Calculated properties

With DFT (PBEsol), we obtain for WMoRuO9 (P4mm, tetragonal) (+2% (110) biaxial strain) a unit-cell parameter a of 3.779 Å, a cell parameter along the c axis of 11.53 Å, a ρ of 5.296 g/cm³ and an ε_zz (z normal to the (110) plane) of -1.715 %.
Calculations on MgZn2SeTe2 (Imm2, orthorhombic) with DFT (PBEsol) yield a unit-cell parameter a of 4.253 Å, a b-axis length of 4.287 Å, a cell parameter along the c axis of 18.12 Å, a ρ of 4.919 g/cm³, an avg. NN distance r_NN of 2.574 Å and a smallest first-neighbour distance of tellurium of 2.619 Å.
Calculations on DyY (P-6m2, hexagonal) with DFT-LDA yield a unit-cell parameter a of 3.478 Å, a cell parameter along the c axis of 5.501 Å, a ρ of 7.242 g/cm³, an avg. NN distance r_NN of 3.406 Å and a d_min(Y–any atom) of 3.406 Å.
With DFT (PBEsol), we obtain for BiTe3 (R3m) a unit-cell parameter a of 4.171 Å, a cell parameter along the c axis of 24.90 Å, a ρ of 7.860 g/cm³ and an avg. NN distance r_NN of 3.151 Å.
With r2SCAN+D3(BJ), we obtain for BiNbTe4 (P21/m, monoclinic) (P = 3 GPa) a unit-cell parameter a of 6.645 Å, a b-axis length of 3.660 Å, a cell parameter along the c axis of 13.78 Å, a ρ of 8.053 g/cm³, an avg. NN distance r_NN of 2.854 Å and a smallest first-neighbour distance of tellurium of 2.750 Å.
Experimentally, InAs (cubic, F-43m) has a density of 5.667 g/cm³ (300 K). With DFT (PBEsol), we obtain for rock-salt InAs a unit-cell parameter a of 5.653 Å, a ρ of 6.975 g/cm³ and an avg. NN distance r_NN of 2.827 Å.
With DFT (PBE), we obtain for PbZnS2 (R-3m, rhombohedral) (P = 4 GPa) a unit-cell parameter a of 3.818 Å, a cell parameter along the c axis of 19.28 Å, a ρ of 6.894 g/cm³, an avg. NN distance r_NN of 2.652 Å, a smallest first-neighbour distance of zinc of 2.567 Å and a longest Zn bond length in the first coordination shell of 2.567 Å.
With DFT (PBE), we obtain for ZrHf2TiS8 (C222, orthorhombic) (under uniaxial strain of +1% in the [001] direction) a unit-cell parameter a of 7.037 Å, a b-axis length of 11.08 Å, a cell parameter along the c axis of 7.154 Å, a ρ of 4.479 g/cm³, an avg. NN distance r_NN of 2.480 Å and a smallest first-neighbour distance of hafnium of 2.523 Å.
With DFT (PBE), we obtain for a two-dimensional crystal of SnS2 a unit-cell parameter a of 3.699 Å, an avg. NN distance r_NN of 2.598 Å, a vertical height h between the lowest and highest atoms of 2.959 Å, a smallest first-neighbour distance of sulfur of 2.598 Å and a longest S bond length in the first coordination shell of 2.598 Å.
Calculations on CdC6 (P6/mmm, hexagonal) with DFT (PBE) yield a unit-cell parameter a of 4.272 Å, a cell parameter along the c axis of 8.357 Å, a ρ of 2.320 g/cm³ and an avg. NN distance r_NN of 1.829 Å.
Calculations on Ce2Cl3Br3 (Pm) (-2.4% uniaxial strain along [010]) with DFT (PBE) yield a unit-cell parameter a of 7.795 Å, a b-axis length of 4.208 Å, a cell parameter along the c axis of 8.102 Å, a ρ of 4.447 g/cm³, an avg. NN distance r_NN of 2.936 Å and a smallest first-neighbour distance of chlorine of 2.867 Å.
With DFT (PBEsol), we obtain for KLiTa2O6 (Cmmm) a unit-cell parameter a of 7.863 Å, a b-axis length of 7.921 Å, a cell parameter along the c axis of 3.963 Å, a ρ of 6.780 g/cm³ and an avg. NN distance r_NN of 2.116 Å.